Task: estimate the DFT (r2SCAN) result for a complex of silicon-site carbon and silicon-site magnesium in β-Si3N4 [No. 176] (charge -2, C1 symmetry, local vibrational mode: the 3rd highest of 3 found about its light atoms, mostly of atoms other than the defect's C, in a phonon gap) (remark: its lab check passed, but had no case like this; further local modes may be missing).
Answer: harmonic wavenumber 780 cm^-1 and vibrational frequency in the harmonic approximation with the defect's C labelled as ¹³C rather than ¹²C 779 cm^-1

Task: estimate the ωB97X-D3(BJ) result for gaseous PbI3 (name: lead triiodide).
Answer: harmonic vibrational wavenumber (mode 1 of 6, in increasing order) 40 cm^-1, harmonic vibrational wavenumber (mode 2 of 6, in increasing order) 41 cm^-1, harmonic vibrational wavenumber (mode 3 of 6, in increasing order) 51 cm^-1, harmonic vibrational wavenumber (mode 4 of 6, in increasing order) 161 cm^-1, harmonic vibrational wavenumber (mode 5 of 6, in increasing order) 189 cm^-1 and harmonic vibrational wavenumber (mode 6 of 6, in increasing order) 190 cm^-1

Task: estimate the r²SCAN+rVV10 result for the band of the Si-O stretch of OH bonded to Si (mixed with the motion of the slab's own bonds; bend of OH bonded to Si; the higher in wavenumber of 2 such; one mode per cell) at the reacting site after the step O-H* + SiPh(OMe)3 → O-SiPh(OMe)2* + MeOH on α-cristobalite SiO2(101) with 4.9 single silanols per nm² (1.6 nm² cell) (remark: such values missed their lab check in r2SCAN+rVV10; the product may have lower forms).
Answer: harmonic wavenumber 1007 cm^-1 and harmonic wavenumber with deuterium substituted for hydrogen 973 cm^-1

Task: estimate the r²SCAN+rVV10 result for the band of the umbrella of SiH3 bonded to Ge (one mode per cell) at the reacting site after the step SiH3CH3(g) → SiH3* + CH3* (at the two atoms of one dimer (bare Ge and bare Ge)) on otherwise H-covered Si(001)-2×1 (2.4 nm² cell) (remark: the product may have lower forms).
Answer: harmonic wavenumber 856 cm^-1 and harmonic wavenumber with deuterium substituted for hydrogen 634 cm^-1

Task: estimate the rev-vdW-DF2 result for the band of the symmetric N-H stretch of NH2 bonded to two Mo (one mode per cell) at the reacting site after the step NH3 → NH2* + H* (NH3 dissociates at a bond to H) on uncovered (110) face of molybdenum (computational cell 1.1 nm² in area) (remark: such values missed their lab check in r2SCAN+rVV10; the product may have lower forms).
Answer: harmonic wavenumber 3310 cm^-1

Task: estimate the r²SCAN+rVV10 result for the band of the Al-F stretch of F bonded to Al (mixed with the motion of the slab's own bonds; 7 modes per cell) on fluorinated α-Al2O3(0001), with 5.1 terminal F and 5.1 bridging F per nm² (computational cell 1.4 nm² in area) (remark: such values missed their lab check in r2SCAN+rVV10).
Answer: intensity-weighted band centre (harmonic) 945 cm^-1

Task: estimate the HSE06 at r²SCAN's lattice result for a complex of carbon-site chlorine and the hydrogen interstitial in 4H-SiC [No. 186] (4H polytype, charge +1, C1 symmetry, local vibrational mode: the highest of 3, mainly a stretch of Si-H).
Answer: harmonic wavenumber 2317 cm^-1

Task: estimate the DFT-PBEsol result for the band of the bend of OH bonded to two Hf (the lower in wavenumber of 2 such; one mode per cell) at the reacting site after the step O-H* + O-HfCl3* → (O)2HfCl2* + HCl (earlier: HfCl4 binds at O-H and loses Cl as HCl) on hydroxylated monoclinic HfO2(-111) with terminal and bridging OH densities of 2.3 and 2.3 nm⁻² respectively (computational cell 1.3 nm² in area) (remark: such values missed their lab check in r2SCAN+rVV10; the product may have lower forms).
Answer: harmonic wavenumber 1000 cm^-1

Q: What does DFT (r2SCAN) give for a complex of lanthanum-site zirconium and interstitial oxygen in hexagonal La2O3 (charge -1, C3 but nearly C3v symmetry, local vibrational mode: the 2nd highest of 2, mostly of atoms other than the defect's O) (remark: its lab check passed, but had no case like this)?
A: The harmonic wavenumber is 616 cm^-1.

Task: estimate the ωB97X-D3(BJ) result for gaseous MoOBr2⁺ (doublet, cation of: dibromooxomolybdenum).
Answer: harmonic vibrational wavenumber (mode 1 of 6, in increasing order) 70 cm^-1, harmonic vibrational wavenumber (mode 2 of 6, in increasing order) 146 cm^-1, harmonic vibrational wavenumber (mode 3 of 6, in increasing order) 226 cm^-1, harmonic vibrational wavenumber (mode 4 of 6, in increasing order) 332 cm^-1, harmonic vibrational wavenumber (mode 5 of 6, in increasing order) 406 cm^-1 and harmonic vibrational wavenumber (mode 6 of 6, in increasing order) 1159 cm^-1

Task: estimate the RPBE result for N on Ge's site next to Si on Ge's site in diamond-cubic Ge [Fd-3m] (at the measured lattice, charge +1, C3v symmetry, local vibrational mode: the 3rd highest of 4, shared by the defect's N and Si, 2-fold degenerate).
Answer: harmonic frequency calculated in the 64-atom host supercell with one k-point 322 cm^-1

Task: estimate the ωB97X-D3(BJ) result for gaseous CrS2⁻ (quartet, anion of: chromium disulfide).
Answer: harmonic vibrational wavenumber (mode 1 of 3, in increasing order) 13 cm^-1, harmonic vibrational wavenumber (mode 2 of 3, in increasing order) 420 cm^-1 and harmonic vibrational wavenumber (mode 3 of 3, in increasing order) 591 cm^-1

Task: estimate the ωB97X-D3(BJ) result for gaseous NbO2Cl (name: chlorodioxoniobium).
Answer: harmonic vibrational wavenumber (mode 1 of 6, in increasing order) 133 cm^-1, harmonic vibrational wavenumber (mode 2 of 6, in increasing order) 167 cm^-1, harmonic vibrational wavenumber (mode 3 of 6, in increasing order) 327 cm^-1, harmonic vibrational wavenumber (mode 4 of 6, in increasing order) 439 cm^-1, harmonic vibrational wavenumber (mode 5 of 6, in increasing order) 1010 cm^-1 and harmonic vibrational wavenumber (mode 6 of 6, in increasing order) 1062 cm^-1

Task: estimate the DFT (r2SCAN) result for a complex of interstitial carbon and the hydrogen interstitial in cubic diamond (C) (charge -1, Cs symmetry, local vibrational mode: the highest of 7 found about its light atoms, mainly a stretch of C-H).
Answer: harmonic wavenumber 3796 cm^-1, harmonic frequency with the defect's H replaced by D 2770 cm^-1 and vibrational frequency in the harmonic approximation with the defect's C labelled as ¹³C rather than ¹²C 3787 cm^-1

Q: What does PBEsol at r²SCAN's lattice give for a complex of zinc-site aluminum and interstitial oxygen in ZnGaInO4 [No. 10] (Ga and Zn ordered in rows, charge -1, C1 symmetry, local vibrational mode: the 2nd highest of 5 found about its light atoms) (remark: its lab check passed, but had no case like this; further local modes may be missing)?
A: The harmonic frequency calculated in the 84-atom host supercell with one k-point is 893 cm^-1.

Task: estimate the DFT-PBEsol result for the band of the As-S stretch of S bonded to As and two Ga (mixed with the symmetric Ga-S stretch of S bonded to As and two Ga; one mode per cell) on GaAs(100)-(2×2), ending in As-S pairs (computational cell 1.3 nm² in area).
Answer: harmonic wavenumber 304 cm^-1

Q: What does DFT-PBEsol give for the band of the scissor of NH2 bonded to Al (2 modes per cell) at the reacting site before the step N-H* + SiMe3(NMe2) → N-SiMe3* + HNMe2 on AlN(10-10), with one NH2 on each top Al and one H on each top N (0.9 nm² cell)?
A: The intensity-weighted band centre (harmonic) is 1497 cm^-1.

Q: What does DFT (r2SCAN) give for a complex of oxygen-site carbon and hafnium-site strontium in ZrHfO4 [No. 7] (polar orthorhombic phase, Hf and Zr in alternate (001) planes, charge +4, at a 3-fold site of O, C1 symmetry, local vibrational mode: the highest of 5, mainly a stretch of O-C) (remark: its lab check passed, but had no case like this; the structure changed as it relaxed)?
A: The harmonic wavenumber is 1544 cm^-1, the vibrational frequency in the harmonic approximation with the defect's C labelled as ¹³C rather than ¹²C is 1500 cm^-1 and the harmonic wavenumber after ¹⁶O → ¹⁸O isotopic substitution of one oxygen atom 1.27 Å from the defect's carbon is 1527 cm^-1.

Q: What does ωB97X-D3(BJ) give for gaseous GeO(OH)⁻ (singlet, anion of: hydroxooxogermanium)?
A: The harmonic vibrational wavenumber (mode 1 of 6, in increasing order) is 259 cm^-1, the harmonic vibrational wavenumber (mode 2 of 6, in increasing order) is 511 cm^-1, the harmonic vibrational wavenumber (mode 3 of 6, in increasing order) is 544 cm^-1, the harmonic vibrational wavenumber (mode 4 of 6, in increasing order) is 864 cm^-1, the harmonic vibrational wavenumber (mode 5 of 6, in increasing order) is 893 cm^-1 and the harmonic vibrational wavenumber (mode 6 of 6, in increasing order) is 3809 cm^-1.

Task: estimate the ωB97X-D3(BJ) result for gaseous InCl2 (name: indium dichloride).
Answer: harmonic vibrational wavenumber (mode 1 of 3, in increasing order) 89 cm^-1, harmonic vibrational wavenumber (mode 2 of 3, in increasing order) 342 cm^-1 and harmonic vibrational wavenumber (mode 3 of 3, in increasing order) 369 cm^-1

Task: estimate the ωB97X-D3(BJ) result for gaseous Mo(O)H2⁺ (doublet, cation of: dihydridooxomolybdenum).
Answer: harmonic vibrational wavenumber (mode 1 of 6, in increasing order) 431 cm^-1, harmonic vibrational wavenumber (mode 2 of 6, in increasing order) 618 cm^-1, harmonic vibrational wavenumber (mode 3 of 6, in increasing order) 789 cm^-1, harmonic vibrational wavenumber (mode 4 of 6, in increasing order) 1196 cm^-1, harmonic vibrational wavenumber (mode 5 of 6, in increasing order) 2073 cm^-1 and harmonic vibrational wavenumber (mode 6 of 6, in increasing order) 2077 cm^-1

Q: What does r²SCAN+rVV10 give for the band of the bend of SiH bonded to two Ge and Si (2 modes per cell) at the reacting site after the step Si2H6(g) → Si2H5* + H* (at the two atoms of one dimer (bare Si and bare Si)) on clean Si0.25Ge0.75(001)-2×1 (computational cell 2.5 nm² in area) (remark: the product may have lower forms)?
A: The intensity-weighted band centre (harmonic) is 610 cm^-1 and the harmonic wavenumber with deuterium substituted for hydrogen is 458 cm^-1.

Q: What does HSE06 at r²SCAN's lattice give for a complex of arsenic-site oxygen and aluminum-site silicon in zinc-blende AlAs (charge +1, C3v symmetry, local vibrational mode: the highest of 5, 2-fold degenerate)?
A: The harmonic frequency calculated in the 64-atom host supercell with one k-point is 480 cm^-1.

Q: What does ωB97X-D3(BJ) give for gaseous SnHF⁻ (doublet, anion of: fluorohydridotin)?
A: The harmonic vibrational wavenumber (mode 1 of 3, in increasing order) is 459 cm^-1, the harmonic vibrational wavenumber (mode 2 of 3, in increasing order) is 580 cm^-1 and the harmonic vibrational wavenumber (mode 3 of 3, in increasing order) is 1563 cm^-1.